W₃Se₄S₂, free-standing 2D crystal by PET-OMat-S (machine-learned potential) (remark: doubtful: the cell and its end members may not have kept one structure) → ΔE_mix vs. isostructural 2D WSe₂ and 2D WS₂ -3.98 meV per atom